Simulation summary

HSE06 run on V_As near the interface of coherently strained In0.5Ga0.5P on GaAs(001), 2.1 Å into the GaAs from interface 1, at a site bonded to 4 Ga (remark: one site in one model; one charge is only metastable; this method missed its lab check) finished: +2/+1 CTL relative to the In0.5Ga0.5P VBM = 0.11 eV, E_CBM(In0.5Ga0.5P) − ε(+2/+1) = 1.65 eV